First-principles data

At the r2SCAN+rVV10 level, triclinic C19H16N2O4 in P1, No. 1 shows a mean Bader basin volume (C) of 9.8 Å³, a mean Bader basin volume (H) of 5.3 Å³, a mean Bader basin volume (O) of 16.7 Å³ and a mean Bader basin volume (N) of 15.5 Å³. According to r²SCAN, monoclinic LiSbP2O7 in P21, No. 4 has a mean Bader basin volume (Li) of 3.3 Å³, a mean Bader basin volume (Sb) of 17.6 Å³, a mean Bader basin volume (P) of 2.9 Å³ and a mean Bader basin volume (O) of 17.3 Å³. According to r²SCAN, orthorhombic CaMgInSn in Pmmm, No. 47 has a mean Bader basin volume (Ca) of 14.4 Å³, a mean Bader basin volume (Mg) of 9.9 Å³, a mean Bader basin volume (In) of 35.8 Å³ and a mean Bader basin volume (Sn) of 40.0 Å³. At the r2SCAN+rVV10 level, triclinic MgRu2O8 in P1, No. 1 shows a mean Bader basin volume (Mg) of 5.1 Å³, a mean Bader basin volume (Ru) of 11.4 Å³ and a mean Bader basin volume (O) of 17.3 Å³. At the r²SCAN level, orthorhombic HfCuIn in Cmcm, No. 63 shows a mean Bader basin volume (Hf) of 16.6 Å³, a mean Bader basin volume (Cu) of 15.8 Å³ and a mean Bader basin volume (In) of 21.1 Å³. According to r²SCAN, Co3Rh2 in C2/m has a mean Bader basin volume (Co) of 10.7 Å³ and a mean Bader basin volume (Rh) of 15.0 Å³. At the r²SCAN level, YZrIr in P-62m shows a mean Bader basin volume (Y) of 16.0 Å³, a mean Bader basin volume (Zr) of 16.6 Å³ and a mean Bader basin volume (Ir) of 34.1 Å³. At the r²SCAN level, tetragonal VNi5In in P4/mmm, No. 123 shows a mean Bader basin volume (V) of 8.9 Å³, a mean Bader basin volume (Ni) of 12.5 Å³ and a mean Bader basin volume (In) of 19.4 Å³.